Simulation summary

With vdW-DF2, we obtain for a (10-11)-oriented surface of CuAg6 (R-3, No. 148) (14.2 Å thick) an electron work function of 4.3 eV.
Calculations on MgSn3 (I4/mmm) with GGA-PBEsol yield a mean density of states in a window of roughly ±0.4 eV centred on E_F of 0.503 states/eV per atom.
Calculations on sodium fluorotitanate (P-31m, No. 162) with GGA-PBEsol yield a strong optical absorption onset E_onset at 10 μm⁻¹ of 4.965 eV, a power reflection coefficient at 589 nm of 5.503 %, an index of refraction n for 589 nm light of 1.613, an optical extinction coefficient at a wavelength of 589 nm of 0.000, an index of refraction n for 193 nm light of 1.237 and an optical extinction coefficient at a wavelength of 193 nm of 0.187. Experiment gives Na2TiF6 (hexagonal, P321) a refractive index of 1.419 (at 589 nm, in the basal plane).
Calculations on a neutral vacant H site in MgBaAsH (P4/nmm, No. 129) (supercell of 32 atoms) with GGA-PBEsol (remark: doubtful: the moment doesn't fit the electron count, so bands are partly filled on this k-mesh) yield a total spin moment per cell of 0.774 μB and a largest atomic spin magnetic moment of 0.021 μB.
With MACE-MPA-0 (machine-learned potential), we obtain for Co2Ag3CuCa4O4S4 (C222, No. 21) a highest Γ-point phonon frequency of the simulation cell of 492.7 cm-1.
Calculations on Bi3In2Ca2 (C2/m, No. 12) with GGA-PBEsol yield a mean density of states in a window of roughly ±0.2 eV centred on E_F of 0.312 states/eV per atom.
With GGA-PBEsol, we obtain for a (001)-oriented surface of MnCr5Ta6 (Immm, No. 71) (6.5 Å thick) a mean density of states in a window of roughly ±0.2 eV centred on E_F of 1.249 states/eV per atom and a largest atomic spin magnetic moment of 1.145 μB.
Calculations on Ta2Mo3C2N3 (P3m1) with HSE06 hybrid DFT (remark: doubtful) yield a mean density of states in a window of roughly ±0.4 eV centred on E_F of 0.172 states/eV per atom.
With GGA-PBEsol, we obtain for Sn3PdInNi6Sb (Pmm2, No. 25) a formation energy from the elements of -0.2 eV atom⁻¹.
With N12, we obtain for a (10-10)-oriented surface of RuSc6Ge2 (P-62m, No. 189) (6.2 Å thick) an electron work function of 2.8 eV.
Calculations on a (010)-oriented surface of MoBa3O6 (C2/m, No. 12) (9.1 Å thick) with r2SCAN+D3(BJ) (remark: doubtful: the cells may differ in a second way, such as a distortion that only some of them made, so their differences needn't come from the stated change) yield an electron affinity χ of 2.9 eV.
With HSE06 hybrid DFT, we obtain for the (110) surface of V5Cr4Ni (P4/mmm) (6.1 Å film) a calculated bandgap energy of 0.0 eV.